Simulation summary

formula, symmetry, method, average Rh Bader charge [e], average Au Bader charge [e], average Sb Bader charge [e]
RhAuSb6, No. 12, r2SCAN+rVV10, -0.59, -0.63, 0.20